Simulation summary

Calculations on Al3GaP4 (P-43m, #215) (biaxially strained by +1.6% in the (111) plane) with HSE06@PBE yield a theoretical smallest direct gap of 2.188 eV.
Calculations on TiSiC2 (P63mc, #186) with DFT-PBEsol (remark: doubtful) yield a static dielectric constant of 19.5.
Calculations on Ba8Sb4OH2 (I4/mmm, #139) (biaxially strained by +1.2% in the (001) plane) with PET-OMat-S (machine-learned potential) yield an energy relative to the unstrained cell of 2.255 meV/atom and a mean in-plane stress, positive in tension of 0.820 GPa.
With DFT-PBEsol, we obtain for CuIn2PS2 (I-4m2, #119) (at 6 GPa) a lattice constant a of 3.929 Å, a lattice constant c of 16.14 Å, a density of 5.175 g/cm³, a mean distance to the nearest neighbour of 2.350 Å, a shortest distance from In to its first shell of neighbours of 2.451 Å and a longest distance from In to its first shell of neighbours of 2.460 Å.